Computed values

At the rev-vdW-DF2 level, AlH(CH₃) on NiAl(110) (Al/Ni termination) precovered by 1-dimethylamino-2-propoxide at 2.4 per nm² (1.64 nm² cell, dmap: 1-dimethylamino-2-propoxide) (remark: this method missed its lab check on clean surfaces; the layer has a lower arrangement that the search missed; the clean surface's cell may differ in width) shows a ΔE_ads relative to the clean surface (positive = weaker adsorption) of -0.60 eV. According to RPBE//rev-vdW-DF2, SiH₂Cl₂(ads) → SiH₂Cl(ads) + Cl(ads) on TiSi₂(111) (C54 phase, Si termination, F precoverage 15.4 nm⁻²) (1.36 nm² cell) (remark: the layer has a lower arrangement that the search missed; the surface itself rearranges; counts from the reactant's rearranged layer; may include a further rebuilding of the surface) has an apparent activation barrier, referenced to the gas-phase reactant of 2.95 eV. At the r²SCAN with half a core hole level, the mean spectrum of 8 random O atoms in a-GaZnO (Ga:Zn = 5:1) (defect-free, quenched sample 6, 1 eV broadening, energy scale calibrated to ZnO's measured peak) (remark: such values missed their lab check; a learned potential made the glass) shows an O K-edge absorption onset at a cross section of 0.25 Mb of 532.71 eV, a normalized first moment of the O K-edge XAS spectrum over 528–548 eV of 539.28 eV and an energy of the sole O K-edge XANES peak of 535.2 eV. According to r2SCAN meta-GGA, the H-O interstitial pair in Ru (P6₃/mmc, no. 194) (96-site supercell, 3.21 Å apart, sharing 1 host neighbour, H beside 6 Ru, O beside 4 Ru) (remark: not checked against measurements) has a binding energy of the complex (positive if association is favoured) of -0.063 eV. According to RPBE, B diffusion along the coincidence interface of Cu(111) with N-terminated TiN(111) (matched at 4:3 surface cells, rotated by 30°, TiN strained by -2.4% and -2.4%) (remark: the same calculation in r2SCAN missed its lab check; an idealized interface) has an activation energy for migration of interstitial B along [1̄01] of 0.82 eV and an activation energy for migration of interstitial B along [12̄1] of 0.82 eV. According to HSE06 hybrid DFT, a pair made of H in an interstitial position and a P atom occupying a C lattice site (Hᵢ–P_C) in 4H-SiC (P6₃mc, no. 186) (on the quasi-cubic site of C, net spin 1 μB at charge +1 and 0 μB at charge 0, in a metastable form at charge +1) (remark: one charge is never the lowest (negative U); such values missed their lab check) has an E_rel (q = +1, from the q = 0 geometry) of 0.46 eV, an electron–phonon coupling strength (Huang–Rhys factor) in charge state +1, from the geometry of charge state 0 of 6.9, a ħΩ (charge +1, +1/0 configuration coordinate) of 61 meV, an E_rel (q = 0, from the q = +1 geometry) of 0.74 eV, an electron–phonon coupling strength (Huang–Rhys factor) in charge state 0, from the geometry of charge state +1 of 8.7 and a ħΩ (charge 0, +1/0 configuration coordinate) of 82 meV. At the HSE06 hybrid DFT level, an In substitutional (In_C) in C (Fd3̄m, no. 227) (charge 0, spin 1/2, about C3v symmetry, nucleus: C with 4 C at 1.52 to 1.55 Å, 5.41 Å from the atom with the most spin, mean of 3 alike) shows an isotropic ¹³C hyperfine coupling constant of 5.25 MHz, a dipolar ¹³C hyperfine coupling constant T (A∥ = a_iso + 2T) of 1.22 MHz, a spin density integrated over the atom's Voronoi cell of 0.008 electrons, an integrated s spin density inside the atomic PAW sphere of 0.001 electrons and a p contribution to the site's PAW-sphere spin magnetisation of 0.005 electrons. At the HSE06-D3(BJ)//r²SCAN+rVV10 level, the etch step (*N)3Si(OH) + H2O(g) → (*N)2Si(OH)2 + *NH (H2O breaking the Si-N back bond, with a neighbouring group of the surface as the proton's relay) on β-Si3N4(10-10) with 4.5 NH2 and 4.5 NH per nm² (1.32 nm² cell) (remark: not checked against measurements) shows a ΔE_ads prior to reaction (< 0 when bound) of -0.60 eV, a product energy minus the sum of the isolated reactant energies of -0.16 eV and a reaction energy E_rxn of product formation at the best site located, referenced to infinitely separated reactants of -0.27 eV. At the r2SCAN meta-GGA level, a Zn atom (bonded to 3 O at 1.86 to 1.89 Å) in amorphous Ga-Zn oxide (Ga:Zn = 1:5) (defect-free, quenched sample 4) (remark: such values missed their lab check; a learned potential made the glass) shows a C_Q(⁶⁷Zn) of 57.6 MHz and an electric field gradient asymmetry parameter of 0.16. At the r²SCAN+rVV10 level, Ti-alloyed polar Pca2₁ Hf₀.₇₅Zr₀.₂₅O₂ with Ti on 6.25% of cation sites (stress-free, one quasi-random Hf23Zr7Ti2O64 cell, uniform polarization reversal with the polar and spacer layers swapping roles) (remark: not checked against measurements) shows a reaction energy of polarization switching, E_final − E_initial, without dopant rearrangement of -1.3 meV per formula unit and a Psp (half the switching charge along c) of 53.8 μC/cm2. At the r2SCAN meta-GGA level, SiO₂ (P4₁2₁2, no. 92) (α-cristobalite structure, in shear on (010) along [100], other stresses relaxed) shows a lowest Γ-point optical mode frequency at a shear strain of 35% (imaginary frequencies given as negative) of 3.27 THz, a lowest Γ-point optical mode frequency at a shear strain of 49% (imaginary frequencies given as negative) of 2.84 THz and a lowest Γ-point optical mode frequency at a shear strain of 52.5% (imaginary frequencies given as negative) of 2.38 THz. According to r²SCAN+rVV10, one N2 molecule in amorphous Ga2O3 (at one cell's lowest site, centred 2.12 Å from the nearest atom of the undisturbed glass, closest contact N to O 2.47 Å, at rest) (remark: a learned potential made the glass) has a q_Bader(molecule) of -0.08 e, a bond distance within the molecule of 1.112 angstrom, a maximum displacement d_max of any glass atom of 0.53 angstrom and an energy cost of deforming the glass of 0.51 eV. At the HSE06 on r²SCAN geometries level, an O atom (bonded to 4 Zn; 3.10 Å from the defect) at an O vacancy holding one H (charge -1; as H on metal; the missing O was bonded to 1 Ga and 3 Zn; nearest metals Ga at 1.8 Å, Zn at 2.6 Å, Zn at 2.6 Å, Zn at 2.7 Å and Ga at 2.8 Å) in a-GaZnO (Ga:Zn = 1:1) (remark: such values missed their lab check; a learned potential made the glass; metals trap two of the electrons; includes a lasting rearrangement of the glass; the sign means little, as η is near 1) shows a nuclear quadrupole coupling constant C_Q of ¹⁷O of -2.04 MHz. At the HSE06 ΔSCF on r²SCAN+rVV10 geometries level, a Cl atom (in Cl3Si; bonded to Si; one of 3 alike) of reacted SiCl4 (split into Cl3Si (on O) and Cl (on Al)) on α-Al₂O₃ with a hydroxylated (11̄02) facet carrying terminal OH at 4.1 nm⁻² and bridged OH at 4.1 nm⁻² (coverage 0.82 per nm²) (remark: its lab check passed, but had no case like this; other products may be lower) shows a binding energy Eb of the chlorine 2p3/2 level with respect to the vacuum level of the surface without adsorbates (calibrated to one measured line) of 206.05 eV. According to ωB97X-D3(BJ), the transition state for the gas-phase protolysis reaction TiBr₃F + HF → TiBr₂F₂ + HBr (singlet path) has a Ti-Br distance (breaking bond) of 2.70 angstrom, a MBO of the breaking Ti–Br bond of 0.59, a H-F distance (breaking bond) of 1.21 angstrom, a MBO of the breaking H–F bond of 0.36, a r(Ti–F) for the bond being formed of 1.95 angstrom and a forming-bond Ti-F Mayer BO of 0.55. According to RPBE ΔSCF on r²SCAN+rVV10 geometries, an F atom (bonded to Al and Ru of the surface) of reacted SF4 (split into FS (on Ru), F (on Al) and 2 × F (on Al and Ru)) on bare, unpassivated (110) RuAl (coverage 1.00 per nm²) (remark: not checked against measurements; other products may be lower) has a ΔEB(F 1s) + Φ(adsorbate-free surface), relative to the average over 4 F bonded to S in gaseous SF₄ of -5.02 eV. At the CCSD(T) with measured sublimation enthalpies and rev-vdW-DF2's formation energy of the solid level, the reaction Ni(acac)2(g) + 1/2 Si2Cl6(g) + 9/2 H2(g) → NiSi(s) + 2 CH2CHCHCCH2(g) + 3 HCl(g) + 4 H2O(g) (acac: acetylacetonate) shows a ΔrH(298 K) of 3.97 eV. According to RPBE//rev-vdW-DF2, adsorbed HCl splitting into Cl* and H* on the Al/Co-terminated CoAl (110) facet precovered with 7.7 Cl per nm² (0.91 nm² cell) (remark: not checked against measurements) has a surface reaction energy ΔE, each adsorbate in its own cell of -0.70 eV. According to r²SCAN+rVV10, the reaction Hf-O + HCl → Hf-Cl + H-O of one molecule with one Hf-O bond in HfAl₂O₅ in the amorphous state (at one 2.11 Å bond picked as typical, with the attacked Hf bonded to 7 O, and the leaving O to 2 Al and 1 Hf at angles of 100° and 101° to the bond) (remark: this method missed its lab check on reaction energies; a learned potential made the glass; other bonds change too; the search is unsure in glasses with a metal; the molecule falls apart with no barrier; the attacked bond doesn't fully break) has a reaction Gibbs energy at 25 °C and 1 bar partial pressure of each gas of 2.42 eV, a reaction Gibbs energy at 400 °C and 1 bar partial pressure of each gas of 3.03 eV and a reaction Gibbs energy at 900 °C and 1 bar partial pressure of each gas of 3.83 eV. At the RPBE level, diffusion of the interstitial F along the (112)[1-10] symmetric tilt grain boundary in θ-CuAl2 (remark: not checked against measurements) shows an E_seg relative to the same defect in bulk CuAl₂ (negative = bound) of -0.28 eV. At the HSE06 hybrid DFT level, C migration by the interstitial mechanism in zinc-blende InP (F-43m) (path: the lowest for long-range travel, charge +2) (remark: a rival form or path lies close; the same calculation in r2SCAN missed its lab check) shows a volume of migration, defined as +∂Em/∂p of -2.3 Å³, a strain derivative of the migration barrier for biaxial strain in the (001) plane (tensile positive), minimum over orientations of -41 meV/%, a biaxial strain sensitivity of the activation energy for migration, (001) plane, tension positive, signed maximum over orientations of 108 meV/%, a min. dE_m/dε over orientations (uniaxial stress ∥ [110], tensile ε > 0) of -42 meV/% and a (∂Em/∂ε)_max over orientations, uniaxial stress along [110], tension positive of 92 meV/%. At the harmonic transition-state theory on rev-vdW-DF2 level, the reaction N2H4* → NH2NH* + H* on Ir(111) precovered with 3.1 acac per nm² (1.61 nm² cell, acac: acetylacetonate) (remark: this method missed its lab check on clean surfaces' barriers; the layer has a lower arrangement that the search missed; the barrier may be too high, as the path starts above the reactants' lowest state; the search may have missed a lower arrangement of the layer; any barrier to entering the layer is left out) shows a log10 of the reactive uptake coefficient at 300 °C, excluding site blocking by the layer of 0.0. According to HSE06 hybrid DFT, an Er atom occupying a Be lattice site (Er_Be) in bromellite (BeO) (remark: a charge may not be stable; an unsure finite-size correction; the host's gap may be too narrow; this method missed its lab check; 4f levels left out) has a (5−/3−) charge transition level above the VBM of 9.52 eV and a (5−/3−) charge transition level below the CBM of 0.05 eV. At the HSE06 hybrid DFT level, a Ru atom occupying a Ti lattice site (Ru_Ti) in tetragonal SrTiO₃ (I4/mcm, no. 140) (charge 0, spin 1, about C1 symmetry, nucleus: Ti with 6 O at 1.87 to 2.04 Å, 3.92 Å from the atom with the most spin) (remark: some of the distortion may be the host's own) shows a spin density integrated over the atom's Voronoi cell of 0.006 electrons, a p contribution to the site's PAW-sphere spin magnetisation of -0.001 electrons and an integrated d spin density inside the atomic PAW sphere of 0.005 electrons. At the HISS level, Mg on Cu's site in Cu2O (Pn-3m) (net spin 1 μB at charge 0 and 0 μB at charge -1, in a metastable form at charge -1) (remark: it has rearranged away from the named sites; one vibration describes it poorly; from an extrapolated curve; such values missed their lab check) shows an electron–phonon coupling strength (Huang–Rhys factor) in charge state -1, from the geometry of charge state 0 of 64. According to PBEsol on rescaled r²SCAN geometries, N migration by the interstitial mechanism in RuTi (Pm-3m) (remark: not checked against measurements) has a migration barrier for 3D diffusion without ZPE correction of 1.93 eV and a migration energy Em for three-dimensional diffusion including r2SCAN ZPE of 1.90 eV. At the DD-RSH-CAM level, a Sn atom occupying an In lattice site (Sn_In) in ordered In₀.₂₅Al₀.₇₅As (P4̄3m, no. 215) (an ordered alloy) (remark: a less sure level; may be too deep; a charge may not be stable; this method missed its lab check) shows a (0/+) charge transition level above the VBM of 2.07 eV, a (0/+) charge transition level below the CBM of 0.18 eV, a (−/0) charge transition level above the VBM of 2.17 eV and a (−/0) charge transition level below the CBM of 0.09 eV. At the HSE06 hybrid DFT level, Sc on Si's site in Si2N2O (Cmc21) (charge 0, spin 1/2, about C1 symmetry, nucleus: N with 3 Si at 1.72 to 1.73 Å, 2.76 Å from the atom with the most spin) shows a p contribution to the site's PAW-sphere spin magnetisation of 0.029 electrons. At the r²SCAN with a full core hole level, an O atom (neighbours Zn at 1.92 Å (which has 4 O), Zn at 2.01 Å (3 O), Zn at 2.07 Å (4 O), Zn at 2.13 Å (4 O); 2.49 Å from the defect) at an O vacancy (charge 0; the missing O was bonded to 1 In and 3 Zn; nearest metals In at 1.6 Å, Zn at 1.8 Å, Zn at 2.3 Å, Zn at 2.4 Å and Ga at 3.6 Å) in amorphous In-Ga-Zn oxide (In:Ga:Zn = 1:1:2) (remark: such values missed their lab check; a learned potential made the glass) shows an E_onset(with defect) − E_onset(without defect) for the same atom's O K-edge absorption of -0.01 eV and a change in oxygen K-edge X-ray absorption centroid energy from that of the same atom without the defect of -0.35 eV. According to r2SCAN meta-GGA, Co on Al's site in AuAl2 (Fm-3m) (rich limits set by the pure elements or spontaneous vacancies, ignoring other compounds) (remark: not checked against measurements) has a heat of solution of bulk cobalt at the Au-rich limit of 0.89 eV and a heat of solution of bulk cobalt at the Al-rich limit of 1.61 eV. At the dielectric-dependent range-separated hybrid r²SCAN level, Te on Se's site beside a vacancy of Se in the same plane in free-standing monolayer 2H-WSe2 shows a favoured charge state q for EF in the middle of the gap of 0.00 e, a maximum stable charge state of 0.00 e and a lowest thermodynamically stable charge state of -1 e. At the RPBE//rev-vdW-DF2 level, SiH₂CH₃ on CH₃-precovered (4.8 nm⁻²) Si-terminated tetragonal WSi₂(112) (1.24 nm² cell) (remark: the same calculation in rev-vdW-DF2 missed its lab check on clean surfaces; the surface itself rearranges; an adsorbed state may be short-lived) shows a ΔE_ads relative to the clean surface (positive = weaker adsorption) of 1.41 eV.